Simulation summary

Compound  Functional  ΔE vs. initial structure [eV]
Si: silicon with 2 B and 1 N added, and 2 Si removed, in charge state −1, structure 3111c3  r2SCAN meta-GGA  -2.42